First-principles data

Task: estimate the PET-MAD (a learned potential) result for Ge hopping along Si⁴⁺-O-Si⁴⁺ in amorphous SiO2, model G (across 21: Si-O-Si 130°).
Answer: energy change ΔE of the diffusion jump -0.318 eV and migration energy barrier 0.838 eV

Q: What does HSE06 (VASP, on a learned potential's structure) give for B diffusion along the Si³⁺-Si³⁺-O path at the Si(001)/SiO2 interface (model B, entry 68, Si-Si bond length 2.26 Å, Si-O-Si bond angle 167°)?
A: The energy change ΔE of the diffusion jump is -2.47 eV and the migration energy barrier is 1.10 eV.

Task: estimate the PET-MAD (a learned potential) result for carbon hopping along O-Si⁴⁺-O at the -4.0%-strained Si(001)/SiO2 interface (model A, around site 31, Si-O-Si bond angles of 161° and 148°).
Answer: energy change ΔE of the diffusion jump 0.491 eV and migration energy barrier 1.57 eV

Q: What does HSE06 give for Bi migration along Si³⁺–O–Si⁴⁺ in model C of the Si(110)/SiO2 interface (across site 5, Si–O–Si bond angle 132°)?
A: The energy change ΔE of the diffusion jump is 0.0741 eV and the migration energy barrier is 0.676 eV.

Task: estimate the PET-MAD (a learned potential) result for Se diffusion via the Ge-Si²⁺-O path (Ge on the Si⁰ site) at the SiO2/Si(001) interface (model B, -1.5% strain, entry 21, d(Si-Si) = 2.35 Å, ∠Si-O-Si = 142°).
Answer: energy change ΔE of the diffusion jump 2.25 eV and migration energy barrier 3.39 eV

Q: What does HSE06 give for the P hop via Si³⁺-O-Si⁴⁺ at the Si(110)–SiO2 interface (model A, crossing site 19, ∠Si-O-Si = 143°, ε = +3.5%)?
A: The energy change ΔE of the diffusion jump is 0.0906 eV and the migration energy barrier is 0.127 eV.

Q: What does HSE06 give for the model B (001) Si/SiO2 interface strained by +1.4% with Zn moving along Si³⁺-O-Si⁴⁺ (crossing site 1, Si-O-Si angle 123°)?
A: The energy change ΔE of the diffusion jump is -0.410 eV and the migration energy barrier is 0.894 eV.

Q: What does PET-MAD (a learned potential) give for the Ge diffusion hop along the Si⁰–C–NH pathway, with C on the Si¹⁺ site and NH on the O site, in Si(110)/SiO2 interface model A at a strain of +4.0% (entry 46: Si–Si = 2.36 Å, ∠Si–O–Si = 146°)?
A: The energy change ΔE of the diffusion jump is -1.10 eV and the migration energy barrier is 0.552 eV.

Task: estimate the PET-MAD (a learned potential) result for Si hopping along Si¹⁺-O-C(for Si²⁺) at a Si(110)/SiO2 interface, model A (across 10: Si-O-Si 139°).
Answer: energy change ΔE of the diffusion jump -1.57 eV and migration energy barrier 0.28 eV

Q: What does HSE06 (VASP, on relaxed structures) give for the Si⁰ → Si³⁺ → O diffusion pathway of Ga (entry 1, Si–Si = 2.35 Å, Si–O–Si = 115°) at the rough, +0.4% strained Si(001)–SiO2 boundary?
A: The energy change ΔE of the diffusion jump is 0.432 eV and the migration energy barrier is 0.503 eV.

Q: What does PET-MAD (a learned potential) give for O migration along Ge–CH2–Si⁴⁺ (Ge on the Si³⁺ site, CH2 on the O site) in amorphous SiO2 containing an oxygen vacancy (across bridge 42, Si–O–Si angle 155°)?
A: The energy change ΔE of the diffusion jump is -0.669 eV and the migration energy barrier is 1.37 eV.

Task: estimate the PET-MAD (a learned potential) result for the O–Si(IV)–O hop of selenium around site 16 (∠Si–O–Si = 124° and 129°) in model B of amorphous SiO2 at an applied strain of -2.1%.
Answer: energy change ΔE of the diffusion jump -0.484 eV and migration energy barrier 0 eV

Q: What does HSE06 (VASP, on a learned potential's structure, mesh: 2) give for beryllium diffusion via Si⁰–Si²⁺–O at the +8.0% strained Si(001)/SiO2 interface (model A, entry 20, d(Si–Si) = 2.36 Å, ∠Si–O–Si = 139°) for charge q = +1?
A: The energy change ΔE of the diffusion jump is -1.03 eV and the migration energy barrier is 1.58 eV.

Task: estimate the PET-MAD (a learned potential) result for S migration along Si³⁺–O–Si⁴⁺ in model C of the Si(110)/SiO2 interface (across site 12, Si–O–Si bond angle 136°) under a strain of -0.1%.
Answer: energy change ΔE of the diffusion jump -0.158 eV and migration energy barrier 0.793 eV

Q: What does HSE06 (CP2K, on relaxed structures) give for gallium moving along the O-Y-O linkage formed by yttrium substitution for Si⁴⁺ in model C of the interface between Si(110) and SiO2, strained by +4.0% (around site 2, Si-O-Si angles of 123° and 140°)?
A: The energy change ΔE of the diffusion jump is 0.290 eV and the migration energy barrier is 0.29 eV.

Q: What does PET-MAD (a learned potential) give for the interfacial N diffusion step in Si(001)/SiO2 (model B, entry 30, path Si⁰→Si²⁺→O, r(Si-Si) = 2.37 Å, θ(Si-O-Si) = 143°, strain = +2.4%)?
A: The energy change ΔE of the diffusion jump is 3.66 eV and the migration energy barrier is 4.32 eV.

Task: estimate the PET-MAD (a learned potential) result for the C jump along Si(0)–Si(II)–NH (NH in place of O) in Si(001)/SiO2 interface model A (entry 47, d(Si–Si) = 2.36 Å, ∠Si–O–Si = 147°) at strain ε = +2.0%.
Answer: energy change ΔE of the diffusion jump 1.67 eV and migration energy barrier 2.54 eV

Task: estimate the PET-MAD (a learned potential) result for H hopping along O-Ga(for Si⁴⁺)-O in amorphous SiO2, model A (around 12: Si-O-Si 123° and 154°).
Answer: energy change ΔE of the diffusion jump 0.274 eV and migration energy barrier 0.584 eV

Q: What does HSE06 (CP2K, on a learned potential's structure) give for Sb hopping along Si⁰-Si²⁺-O at a Si(001)/SiO2 interface, model A (entry 34: Si-Si 2.38 Å, Si-O-Si 142°)?
A: The energy change ΔE of the diffusion jump is -0.348 eV and the migration energy barrier is 0.697 eV.

Q: What does PET-MAD (a learned potential) give for the Si⁰–Si³⁺–O pathway for silicon migration in model A of the Si(001)–SiO2 interface (case 1: r_Si–Si = 2.39 Å, θ_Si–O–Si = 118°)?
A: The energy change ΔE of the diffusion jump is 0.779 eV and the migration energy barrier is 1.15 eV.

Task: estimate the HSE06 (CP2K, on a learned potential's structure) result for H diffusion along Si¹⁺–O–Si⁴⁺ at the Si(110)/SiO2 interface (model D, crossing 16, Si–O–Si angle 140°).
Answer: energy change ΔE of the diffusion jump 0.129 eV and migration energy barrier 1.13 eV

Q: What does r2SCAN (CP2K, on a learned potential's structure) give for Pt hopping along Si⁴⁺-O-Si⁴⁺ in amorphous SiO2, model A (across 18: Si-O-Si 132°)?
A: The energy change ΔE of the diffusion jump is 0.547 eV and the migration energy barrier is 0.962 eV.

Q: What does PET-MAD (a learned potential) give for N migration along Si¹⁺–B_O–As (As on the Si³⁺ site) at the Si(001)/SiO2 interface under +8.5% strain (model B, across site 31, ∠Si–O–Si = 167°)?
A: The energy change ΔE of the diffusion jump is -0.193 eV and the migration energy barrier is 1.95 eV.

Q: What does PET-MAD (a learned potential) give for O hopping along O-Si⁴⁺-O at a Si(001)/SiO2 interface, model B (around 30: Si-O-Si 153° and 157°) with charge +1?
A: The energy change ΔE of the diffusion jump is 0.276 eV and the migration energy barrier is 0.791 eV.